DFT results

## H2O adsorbed on Rh(111) already carrying 11.9 F adatoms per square nanometre, lateral cell area: 1.01 nm²
rev-vdW-DF2 results
net adsorbate charge (Bader partitioning of the electron density): 0.24 e
work function change upon adsorption, ΔΦ: -0.35 eV
largest harmonic frequency of the adsorbed species: 3191 cm-1

## aniline adsorbed on chlorinated α-Al2O3(0001), with 5.1 terminal Cl and 5.1 bridging OH per nm², coverage 0.73 per nm², intact
r2SCAN+rVV10 results
remark: distant slab atoms move, so it may depend on the cell's size; at best metastable, as a reacted form is lower in r2SCAN+rVV10
Bader net charge on the adsorbed molecule or its fragments: 0.02 e
adsorbate-induced shift of the vacuum level: -0.95 eV

## BF3 on hydroxylated β-Ga2O3(010) carrying 5.8 on-top and 5.8 bridging OH groups per square nanometre, not dissociated, surface concentration 0.73E14 cm-2
r2SCAN+rVV10 results
remark: a bond of the surface opens
Bader net charge on the adsorbed molecule or its fragments: -0.06 e
adsorbate-induced shift of the vacuum level: 0.17 eV

## Mo(CH3C(CH2)(CH3)N)((CH3)3CN) adsorbed on Mo/Si-terminated tetragonal MoSi2(110)
rev-vdW-DF2 results
net adsorbate charge (Bader partitioning of the electron density): -1.42 e
work function change upon adsorption at one adsorbate per 1.61 nm²: -0.67 eV
largest harmonic frequency of the adsorbed species: 3006 cm-1

## Zr(N(CH3)2)Cp adsorbed on Al-terminated D023-ZrAl3(110)
rev-vdW-DF2 results
net adsorbate charge (Bader partitioning of the electron density): 0.02 e
work function change upon adsorption at one adsorbate per 1.47 nm²: -0.56 eV
largest harmonic frequency of the adsorbed species: 3151 cm-1

## SiH3(NMe2) adsorbed on InP(100)-(2×2), ending in P dimers with one H each, not dissociated, surface concentration 0.72E14 cm-2
r2SCAN+rVV10 results
Bader net charge on the adsorbed molecule or its fragments: -0.02 e
adsorbate-induced shift of the vacuum level: -0.28 eV

## CH3OH on the (10-15) face of ruthenium precovered by 1,3-cyclohexadiene at 1.2 per nm², 1.69 nm² cell, chd: 1,3-cyclohexadiene
rev-vdW-DF2 results
net adsorbate charge (Bader partitioning of the electron density): -0.02 e
work function change upon adsorption, ΔΦ: -0.20 eV
largest harmonic frequency of the adsorbed species: 3260 cm-1

## SiHI2/C54-TiSi2(111) (Si termination, CH3CH(CH3)O precoverage 4.4 nm⁻²), lateral cell area: 1.36 nm²
rev-vdW-DF2 results
remark: the surface itself rearranges; the layer rearranges into a higher form than its reference, and a lower one may exist; the layer has a lower arrangement that the search missed; the search may have missed a lower arrangement of the layer
net adsorbate charge (Bader partitioning of the electron density): -0.53 e
work function change upon adsorption, ΔΦ: 0.62 eV
largest harmonic frequency of the adsorbed species: 2058 cm-1